| Compound | Case | Method | Remark | Zn 2p chemical shift in binding energy, referenced to the average of all Zn sites in the defect-free film [eV] |
|---|---|---|---|---|
| amorphous phase of InGaZnO₄ (270 K/ps quench) | Zn atom (neighbours O at 2.00, 2.01 and 2.02 Å; H at 1.68 Å; nearest metal Zn at 3.05 Å; 1.68 Å from the defect) at two interstitial H from a split H2 (charge 0; as one H on metal and a hydroxyl; the metals nearest to either H are Zn at 1.7 Å, In at 2.1 Å, Zn at 2.5 Å, Zn at 2.5 Å and In at 2.7 Å) | LAK ΔSCF on r2SCAN geometries | not checked against measurements; a learned potential made the glass | 0.09 |